DFT results

| Crystal | Space group | Method | Remark | Mixing enthalpy with respect to P4̄m2 TiW₅Al₂ and P4̄m2 TiW₅Cu₂ [meV/atom] |
|---|---|---|---|---|
| CuAl₃W₁₀Ti₂ | Fmm2 | BEEF-vdW | doubtful: it includes the strain energy of another functional's geometry | 15.27 |